First-principles data

Calculations on Na$_2$Pr$_4$O$_2$Cl$_9$ (No. 11) with r2SCAN yield a Na phonon band center of 132 1/cm, a Pr phonon band center of 122 1/cm, an O phonon band center of 396 1/cm and a Cl phonon band center of 151 1/cm.

Calculations on HfP$_2$Se$_6$ (No. 146) with r2SCAN+rVV10 yield an average self-force constant of Hf of 188 N/m, an average self-force constant of P of 297 N/m and an average self-force constant of Se of 126 N/m.

With r2SCAN+SOC, we obtain for holes in MgInF$_3$ (No. 12) a thermopower at 600 K for a doping level of 1e+18 cm⁻³ of 740 uV/K, a thermopower at 600 K for a doping level of 1e+19 cm⁻³ of 541 uV/K, a thermopower at 600 K for a doping level of 1e+20 cm⁻³ of 344 uV/K and a thermopower at 600 K for a doping level of 1e+21 cm⁻³ of 153 uV/K.

With r2SCAN, we obtain for stillwellite-type LaSiBO$_5$ (No. 144) (temp. 600 K) a frequency at 50% cumulative lattice thermal conductivity for 100 nm grains of 74 1/cm and a frequency at 90% cumulative lattice thermal conductivity for 100 nm grains of 628 1/cm.

With r2SCAN, we obtain for K3DySi2O7 (P63/mcm) (at 300 K) a median mean free path of heat-carrying phonons of 9.9 nm, a median speed of heat-carrying phonons of 3.1 km/s and a median heat-carrier lifetime of 2.7 ps.

With r2SCAN+U, we obtain for CoVO3 (P-1) an isochoric specific heat capacity (298 K) of 0.597 kJ/(kg K).

Calculations on Cr2VS4 (C2/m) with r2SCAN yield a Cr a-axis RMS displacement at 298 K of 0.074 Å, a b-axis RMS displacement of Cr at 298 K of 0.074 Å, an rms thermal displacement of Cr atoms parallel to c at 298 K of 0.071 Å, a V a-axis RMS displacement at 298 K of 0.074 Å, a b-axis RMS displacement of V at 298 K of 0.079 Å and an rms thermal displacement of V atoms parallel to c at 298 K of 0.075 Å.

With r2SCAN, we obtain for alpha-boron an rms displacement of B along one axis at 0 K of 5.0 pm and an rms displacement of B along one axis at 300 K of 5.7 pm.